Crystal & Space group & Functional & Voigt–Reuss–Hill shear modulus [GPa] & Isotropic Young's modulus in the Voigt–Reuss–Hill (VRH) scheme [GPa] & Elastic tensor component C11 [GPa] & Elastic tensor component C12 [GPa] & Elastic tensor component C13 [GPa] & Elastic tensor component C33 [GPa] \\
\hline
Mg3HgN2O & No. 123 & CHGNet 0.3.0 (machine-learned potential) & 30.70 & 81.76 & 161.5 & 41.88 & 35.54 & 180.2 \\